dissociation of adsorbed Al(N(CH3)3) into Al* and N(CH3)3* on Ru(0001) | harmonic transition-state theory on r2SCAN+rVV10//rev-vdW-DF2 (remark: the same calculation in rev-vdW-DF2 missed its lab check on barriers) | log10 of the forward rate constant in s⁻¹ (200 °C) 0.2 | log10 of the forward rate constant in s⁻¹ (300 °C) 2.5 | log10 of the forward rate constant in s⁻¹ (400 °C) 4.1 | log10 of the backward rate constant in s⁻¹ (300 °C, per site at unit coverages) 5.5
MoO2Cl2* dissociation to MoO2Cl* + Cl* on O/Mo(321) with 10.8 O atoms/nm², lateral cell area: 1.11 nm² | harmonic transition-state theory on RPBE//rev-vdW-DF2 (remark: the layer rearranges into a higher form than its reference, and a lower one may exist; an adsorbed state may be short-lived; may be too fast, as any rise to the separated fragments isn't counted; further bonds break past the saddle) | log10 of the forward rate constant in s⁻¹ (200 °C) 12.5 | log10 of the forward rate constant in s⁻¹ (300 °C) 12.6 | log10 of the forward rate constant in s⁻¹ (400 °C) 12.6
CH2NC(CH3)NC* + O* → CHNC(CH3)NC* + OH* on Rh(111) | harmonic transition-state theory on rev-vdW-DF2 (remark: this method missed its lab check on barriers) | log10 of the forward rate constant in s⁻¹ (200 °C, per site at unit coverages) 3.3 | log10 of the forward rate constant in s⁻¹ (300 °C, per site at unit coverages) 5.0 | log10 of the forward rate constant in s⁻¹ (400 °C, per site at unit coverages) 6.2 | log10 of the backward rate constant in s⁻¹ (300 °C, per site at unit coverages) 4.2
the reaction Al(Me-amd)Cl* → AlCl* + Me-amd* on Al-terminated RuAl(100), Me-amd: N,N'-dimethylacetamidinate | harmonic transition-state theory on optB88-vdW//rev-vdW-DF2 (remark: the same calculation in rev-vdW-DF2 missed its lab check on barriers) | log10 of the forward rate constant in s⁻¹ (200 °C) 8.0 | log10 of the forward rate constant in s⁻¹ (300 °C) 9.1 | log10 of the forward rate constant in s⁻¹ (400 °C) 9.9 | log10 of the backward rate constant in s⁻¹ (300 °C, per site at unit coverages) 9.7
H loss from HCHO* to give HCO* and H* on Si-terminated C49-TiSi2(021) (a axis shortest, b axis longest) | harmonic transition-state theory on r2SCAN+rVV10//rev-vdW-DF2 (remark: the same calculation in rev-vdW-DF2 missed its lab check on barriers; the surface itself rearranges) | log10 of the forward rate constant in s⁻¹ (200 °C) 1.7 | log10 of the forward rate constant in s⁻¹ (300 °C) 3.7 | log10 of the forward rate constant in s⁻¹ (400 °C) 5.1
surface decomposition of Al(CH3)2ClI* to Al(CH3)2Cl* + I* on the Al termination of Al3Ta(110) | harmonic transition-state theory on r2SCAN+rVV10//rev-vdW-DF2 (remark: the same calculation in rev-vdW-DF2 missed its lab check on barriers; an earlier saddle may be higher; only an estimate, as no saddle converged) | log10 of the forward rate constant in s⁻¹ (200 °C) 11.2 | log10 of the forward rate constant in s⁻¹ (300 °C) 11.2 | log10 of the forward rate constant in s⁻¹ (400 °C) 11.2 | log10 of the backward rate constant in s⁻¹ (300 °C, per site at unit coverages) 7.5
the reaction CF3C(O)O* → CF3CO* + O* on Ir(111) | harmonic transition-state theory on rev-vdW-DF2 (remark: this method missed its lab check on barriers) | log10 of the forward rate constant in s⁻¹ (200 °C) 0.3 | log10 of the forward rate constant in s⁻¹ (300 °C) 2.5 | log10 of the forward rate constant in s⁻¹ (400 °C) 4.0 | log10 of the backward rate constant in s⁻¹ (300 °C, per site at unit coverages) 5.0
surface reaction Ti(NH2)Br3(ads) + H(ads) → Ti(NH2)Br2(ads) + HBr(ads) on N/Ti-terminated TiN(100) | harmonic transition-state theory on optB88-vdW//rev-vdW-DF2 (remark: the same calculation in rev-vdW-DF2 missed its lab check on barriers; freeing the products takes more than this barrier; only an estimate, as no saddle converged; a reactant or product has no intact minimum) | log10 of the forward rate constant in s⁻¹ (200 °C, per site at unit coverages) -8.7 | log10 of the forward rate constant in s⁻¹ (300 °C, per site at unit coverages) -4.6 | log10 of the forward rate constant in s⁻¹ (400 °C, per site at unit coverages) -1.7